First-principles data

When Ta(NMe2)5 adsorbed on hydroxylated monoclinic HfO2(-111), with 2.3 terminal OH and 2.3 bridging OH per nm² (not dissociated, surface concentration 0.76E14 cm-2) is calculated with r²SCAN+rVV10 (remark: at best metastable, as a reacted form is lower in r2SCAN+rVV10), the min. d(Ta–O), adsorbate Ta to surface O is 2.29 Å, the shortest H-bond distance r(H···N), surface O-H donor is 1.84 Å, the largest change in Ta-N bond length on adsorption is 0.104 Å, the largest change in C-H bond length on adsorption is 0.017 Å and the largest change in C-N bond length on adsorption is -0.015 Å.